Calculated properties

Compound  Space group  System  experiment  Theory  Remark  Result
D022-Mn₃Ga  I4/mmm, no. 139  +2% strain along [001], no Poisson relaxation  unstrained Mn3Ga (D0_22, I4/mmm): ordered moment = 3.29 μB (for Mn, 2b site, total magnitude, tilted 21 deg from c-axis, neutron diffraction)  optB88-vdW  -  density of states within about 0.2 eV of the Fermi level 0.785 states/eV per atom; mean Fermi velocity 2.839 10⁵ m/s; spin polarisation near the Fermi level -56.58 %; largest spin moment on one atom 2.994 μB
trigonal YGeTe₃  P3̄1m, no. 162  -  -  r2SCAN+D3(BJ)  -  formation energy -0.89 eV/atom
trigonal ordered Ga₀.₆₂₅In₀.₃₇₅N  P3m1, no. 156  -  -  MACE-MPA-0 (machine-learned potential)  without LO-TO splitting  highest zone-center phonon 669 cm-1
Hf3Bi  Pm-3n  -  -  DFT (r2SCAN)  -  density of states within about 0.2 eV of the Fermi level 1.165 states/eV per atom
orthorhombic Ba₂Cu₃Se₅  Cmmm, no. 65  -  -  AM05  -  density of states within about 0.2 eV of the Fermi level 0.341 states/eV per atom
RbLiGeF6  P312  on the lattice of CsLiGeF6  -  DFT (r2SCAN)  -  mean distance to the nearest neighbour 1.964 Å; mean distance from the Rb site to its 6 nearest neighbours 2.946 Å
InTe-II  -  -  -  SCAN  -  density of states within about 0.4 eV of the Fermi level 0.396 states/eV per atom
monoclinic Ge₄S₇O  Cm, no. 8  -  -  MACE-MPA-0 (machine-learned potential)  doubtful: it includes the strain energy of another functional's geometry  energy of mixing from GeS2 and GeO2 in the P63mc structure 64.56 meV/atom
rhombohedral In₅NAs₄  R3m, no. 160  -  -  hybrid DFT (HSE06)  -  volume 25.7 Å³/atom
tetragonal PdCu₂Al₃  P4/mmm, no. 123  -  -  DFT (PBEsol)  -  resistivity times mean free path, ρλ (along c) 16.20 10⁻¹⁶ Ω m²
tetragonal Al₂B₃N₅  I4̄m2, no. 119  at p = 2 GPa  -  r2SCAN+D4  -  static dielectric constant 9.1
trigonal Sr₃SeTe₂  P3̄m1, no. 164  -  -  optB88-vdW  doubtful: it includes the strain energy of another functional's geometry  formation energy -1.96 eV/atom
orthorhombic Zr₂AlN₃  Immm, no. 71  -  -  AM05  doubtful: it includes the strain energy of another functional's geometry  formation energy -1.48 eV/atom
In2AlGaSe4  P1  -  -  DFT (PBEsol)  without LO-TO splitting  highest zone-center phonon 371 cm-1
monoclinic Cu₃YAl₂O₆  C2/m, no. 12  -  -  PBEsol+U  doubtful: it includes the strain energy of another functional's geometry  energy of mixing from CuAlO2 and CuYO2 in the R-3m structure 74.38 meV/atom
trigonal Mg₂EuAs₂  P3̄m1, no. 164  -  -  PBEsol+SOC  -  magnetic moment 1.39 μB/atom